Computed values

Q: What does PET-OMat-S+D3(BJ) (machine-learned potential) give for MoSSe [P6_3mc] (uniaxial [1-100] strain of +1.6%, laterally clamped)?
A: The lowest optical-branch frequency at the BZ center (negative for an imaginary mode) is 25.75 cm⁻¹.

Task: estimate the GGA-PBE result for Al3V3N8 [P-6] (-0.8% strain applied along the [1-100] axis) (remark: doubtful).
Answer: density of states N(E) averaged over approximately E_F ± 0.4 eV 0.162 states/eV per atom

Q: What does LDA give for Pb4C3Ge [R3m]?
A: The density of states N(E) averaged over approximately E_F ± 0.2 eV is 0.187 states/eV per atom.

Task: estimate the r²SCAN+rVV10 result for cinnabar (HgS) [P3221].
Answer: theoretical electronic band gap 1.6 eV
Experiment gives it a band gap of 2.0 eV (hexagonal, 300 K).

Q: What does GFN1-xTB (tight binding) give for In5Ga2P4As3 [R3m]?
A: The bulk elastic modulus is 63 GPa.

Q: What does WC give for Pt2GeSi [P4/mmm]?
A: The density of states N(E) averaged over approximately E_F ± 0.2 eV is 0.498 states/eV per atom and the Fermi-surface average of v_F is 6.262 10⁵ m/s.

Q: What does rev-vdW-DF2 give for HfZrCl8 [P2] (remark: doubtful)?
A: The m_h* (harmonic average over directions) is 1.953 mₑ.

Task: estimate the optB88-vdW result for SiSn [Pm-3m].
Answer: density of states N(E) averaged over approximately E_F ± 0.2 eV 0.569 states/eV per atom, Fermi-surface average of v_F 13.43 10⁵ m/s and energy difference ΔE with respect to the I-4m2 phase 137.3 meV atom⁻¹

Q: What does GGA-PBE give for Ga4PAsSb2 [P1] (ordering with P1 symmetry, 58% of pairs unlike)?
A: The crystal density is 5.027 g cm⁻³, the mean nearest-neighbor separation is 2.492 angstrom, the a-axis lattice constant is 7.248 angstrom, the b is 8.376 angstrom and the cell length c is 8.378 angstrom.

Task: estimate the SevenNet-l3i5 (machine-learned potential) result for Sc2InGaO6 [P-3m1] (-0.75% strain applied along the [0001] axis).
Answer: strain energy 0.475 meV atom⁻¹ and applied uniaxial stress (σ > 0 for tension) -1.602 GPa

Task: estimate the WC result for a freestanding sheet of MgBi2Se4 (using the MgIn2Se4 cell parameters).
Answer: EA 4.5 eV

Q: What does PW91 give for Ni2GeSi [P2_1/m] (at 2.5 GPa)?
A: The density of states N(E) averaged over approximately E_F ± 0.2 eV is 0.316 states/eV per atom.